{"compound": "Ti2VC3", "space_group": "I4/mmm", "method": "BEEF-vdW", "near-Fermi-level density of states (DOS, window half-width ≈ 0.4 eV) [states/eV per atom]": 0.383}
{"compound": "TlPO3 (001)", "space_group": "P2_1/c, No. 14", "system": "film thickness 12.1 Å", "method": "r2SCAN", "ionisation energy [eV]": 7.0}
{"compound": "Ba2LaTaO6", "space_group": "R-3", "system": "Ca substituting for La, 1 in 4", "method": "r²SCAN+rVV10", "total spin magnetic moment of the cell [Bohr magnetons]": 1, "largest local magnetic moment (spin contribution) [Bohr magnetons]": 0.094}
{"compound": "In2AlNAs2", "space_group": "P3m1, No. 156", "method": "r2SCAN", "cell volume per atom [A^3/atom]": 22}